First-principles data

Compound, Space group, Case, measured, Method, Remark, Result
Si6C6H7, "Cm, monoclinic", -, -, evGW0, -, computed band-gap energy 4.28 eV
Bi6C14Cs2Pb, "P1, triclinic", -, -, r²SCAN+rVV10, -, E_f -0.04 eV per atom
Pd3Sc4Sn, "Im-3m, cubic", -, -, DFT (r2SCAN), -, E_f -0.81 eV per atom
MgBe10C4N2, R-3m, -, -, DFT (r2SCAN), -, E_f -0.55 eV per atom
Ac4O12Ti3, "I4/mmm, tetragonal", -, -, DFT (r2SCAN), -, bulk modulus B 131 GPa
BCs3S3, "P21/c, monoclinic", -, -, DFT (r2SCAN), -, shear elastic modulus 7 GPa; elastic modulus (E) 18 GPa
PdPt2Si, "Pnma, orthorhombic", neutral V_Pd, -, DFT (r2SCAN), -, vacancy-induced change in total magnetic moment 0.00 μ_B
Ba3KO6Ta, "R-3c, rhombohedral", -, -, DFT (r2SCAN), -, shear elastic modulus 40 GPa; elastic modulus (E) 104 GPa
Mn2Si2Y, "I4/mmm, tetragonal", -, ordered moment = 2.4 μB (for Mn), DFT (r2SCAN), -, maximum magnetic moment on an individual atom 2.37 μ_B; saturation magnetic polarisation J_s 0.00 T; absolute value of the spin polarization at E_F 0.00 %; energy by which FM order is favored over the best competing order -28 meV per magnetic atom
CuNiS8Sc4, "F-43m, cubic", -, -, DFT (r2SCAN), the magnetic order is undecided, maximum magnetic moment on an individual atom 1.47 μ_B; saturation magnetic polarisation J_s 0.06 T; absolute value of the spin polarization at E_F 31 %; energy by which FM order is favored over the best competing order 0.0 meV per magnetic atom
RuOsP4, P2/m, -, -, r²SCAN+rVV10, -, magnetic moment per atom 0.00 μB per atom
Al8BeO16Zn3, "P-4m2, tetragonal", -, -, DFT (r2SCAN), -, bulk modulus B 216 GPa
CeY11Co35GaB24, Amm2, -, -, DFT (r2SCAN), -, decomposition energy ΔE_d (compound minus competing phases) 56 meV atom⁻¹
Co2KO4, "Pmmn, orthorhombic", -, -, r²SCAN+U, -, bulk modulus B 95 GPa
lutetium pyrosilicate (Lu2Si2O7), "Fd-3m, cubic", Cu_i, -, "r²SCAN, against HSE06's band edges", -, "position of the defect's donor level below E_CBM 1.25 eV; E_A − E_V 5.76 eV; deepest defect transition level, from the nearer of the VBM and CBM 1.68 eV"
As7Cu4NO32Sr8, "Pm, monoclinic", -, -, r²SCAN+U, -, D_calc 4.25 g cm⁻³; decomposition energy ΔE_d (compound minus competing phases) 45 meV atom⁻¹
Ca5Mo6O30Zn7, "P-1, triclinic", -, -, DFT (r2SCAN), -, E_f -2.25 eV per atom
Ga2TaZn, "Cmmm, orthorhombic", -, -, DFT (r2SCAN), -, E_f -0.14 eV per atom
paratellurite (tellurium dioxide), -, (101)-oriented surface, -, r²SCAN+rVV10, -, surface energy per unit area 0.52 J m⁻²
CoPdPt, "R-3m, rhombohedral", -, -, DFT (r2SCAN), -, D_calc 14.39 g cm⁻³; decomposition energy ΔE_d (compound minus competing phases) 50 meV atom⁻¹; cohesive energy E_c 4.89 eV per atom; D(E_F) 0.87 per eV per atom
Cu2Ge2WSe4S4, P-42m, -, -, DFT (r2SCAN), -, volume per atom 24.7 Å³/atom
Pt2Ru3, "R3m, rhombohedral", -, -, DFT (r2SCAN), -, volume per atom 14.2 Å³/atom
N11Na2Nb4Ti4V, "R-3m, rhombohedral", -, -, DFT (r2SCAN), -, bulk modulus B 219 GPa
Co2NiPt3, "P21/m, monoclinic", -, -, DFT (r2SCAN), -, D_calc 15.86 g cm⁻³; decomposition energy ΔE_d (compound minus competing phases) 5 meV atom⁻¹; cohesive energy E_c 5.33 eV per atom; D(E_F) 0.85 per eV per atom